Computed values

| formula | space group | system | method | remark | result |
|---|---|---|---|---|---|
| Cd₇Se₃Te₄ | R3m | - | rMS-RPBEl | doubtful: it includes the strain energy of another functional's geometry | formation energy from the elements -0.48 eV/atom |
| ordered Cd₀.₅Zn₀.₅PbAs₂ | I4̄ | same cell size and shape as MgZnPb₂As₄ | DFT-r2SCAN | - | mean nearest-neighbour distance 2.548 Å; average Cd-site bond length (4 nearest neighbors) 2.633 Å |